We ran r²SCAN+rVV10 on the reaction H2Se(g) → SeH* + H* (dissociative adsorption) at neighbouring atoms of two dimers in one row (bare Si and bare Si) on 2×1-reconstructed clean Si(001) (2.36 nm² cell) (remark: a state with two lone dangling bonds may have a lower, spin-polarized form) and found that its bond distance of the new Se-Si bond in the product state is 2.30 Å and its bond distance of the new H-Si bond in the product state is 1.49 Å.